Compound & Space group & System & Theory & Remark & Result \\
\hline
hydroxylated monoclinic HfO2(001), with 7.6 bridging OH per nm², after replacing 0.9 OH per nm² by Br & - & reaction OH(surface) + 1/2 Br2(g) → Br(surface) + 1/2 O2(g) + 1/2 H2(g), 1.05 nm² cell & r2SCAN+rVV10 & not checked against measurements & mean reaction energy between zero coverage and this coverage 1.95 eV \\
amorphous form of Ga$_2$O$_3$ & - & Ga atom (bonded to 4 O; 3.35 Å from the defect) at interstitial H (charge +1; as a hydroxyl; nearest metals Ga at 2.5 Å, Ga at 2.6 Å, Ga at 2.9 Å, Ga at 3.0 Å and Ga at 3.3 Å) & HSE06 on r2SCAN geometries & such values missed their lab check; a learned potential made the glass & ⁷¹Ga quadrupole coupling constant (C_Q) -17.0 MHz \\
InAuLi$_2$ & F$\bar{4}$3m & at the r2SCAN equilibrium geometry & DFT (r2SCAN) & - & ballistic conductance per unit area across the (001) plane 0.772 ×10¹⁵ S/m²; ballistic conductance per unit area across the (110) plane 0.751 ×10¹⁵ S/m²; ballistic conductance per unit area across the (111) plane 0.767 ×10¹⁵ S/m² \\
*COOH → *CO$_2$ + *H over Ru(0001) & - & - & RPBE//rev-vdW-DF2 & not checked against measurements & ΔE$_r$ (each adsorbed species calculated separately) 0.04 eV \\
InGaZnO$_4$ (amorphous, 6.9 surface OH per nm²) & - & C atom (bonded to 3 H and C; one of 3 alike) of intact adsorbed AlEt3, surface coverage 0.86 nm⁻² & HSE06 ΔSCF on r2SCAN+rVV10 geometries & its lab check passed, but had no case like this; one small patch, and a learned potential made the glass; the surface is metastable, as it has a lower form; at best metastable, as a reacted form is lower & C 1s binding energy (referenced to the vacuum level of the adsorbate-free surface, calibrated to one measured line) 289.12 eV \\
4H-SiC & P6$_3$mc & Ti on the C site (TiC), site 2b, first shell 4 × Si at 1.88 Å on average, in the dopant's best-case growth limit, with Ti at -1.56 eV and C at -0.54 eV versus their elemental reference phases & r2SCAN with HSE06 band edges & not converged with the cell's size; not checked against measurements & charge-state +2 formation energy (E$_F$ at the VB maximum) 4.56 eV; charge-state +1 formation energy (E$_F$ at the VB maximum) 6.19 eV; charge-state 0 formation energy (E$_F$ at the VB maximum) 8.81 eV; charge-state -1 formation energy (E$_F$ at the VB maximum) 11.86 eV; charge-state -2 formation energy (E$_F$ at the VB maximum) 15.21 eV; energy of defect formation with the Fermi level at the gap centre 7.70 eV \\
interstitial H in amorphous In-Ga-Zn oxide (In:Ga:Zn = 4:2:3) & - & charge -1, as a hydroxyl whose O is bonded to Ga at 1.95 Å, Zn at 2.02 Å, Zn at 2.25 Å, with the next O 1.86 Å from H & DFT (r2SCAN) & a learned potential made the glass; this method's wavenumbers just missed their lab check & calculated harmonic O-H stretch frequency 3472 cm^-1; oxygen–hydrogen bond length 0.979 Å; Q$_B$(H) 0.61 e \\
gas-phase reaction SiMe3Cl + H2O → SiMe3(OH) + HCl & - & - & r2SCAN-D4//PBE0-D3(BJ) & not checked against measurements; the barrier from the reactants' complex may be much higher & apparent enthalpy barrier of the single step at 298 K, relative to infinitely separated reactants 96.9 kJ/mol \\